First-principles data

Compound  System  Theory  Remark  Zn 1s BE shift (initial state only) vs. mean Zn BE of the defect-free film [eV]  Change in the atom's initial-state Zn 1s binding energy on introducing the defect [eV]
low-density amorphous InGaZnO$_4$ (4.75 g/cm³)  Zn atom (bonded to 4 O; 3.49 Å from the defect) at an O vacancy holding two H (charge +2; as one H on metal and a hydroxyl; the missing O was bonded to 2 In, 1 Ga and 1 Zn; nearest metals Ga at 1.9 Å, In at 2.2 Å, In at 2.6 Å, Zn at 2.6 Å and Zn at 3.5 Å)  DFT-r2SCAN  not checked against measurements; a learned potential made the glass; without the cell's charged background, about 0.2 eV higher per unit of positive charge; with the core hole its sign may differ  0.47  0.10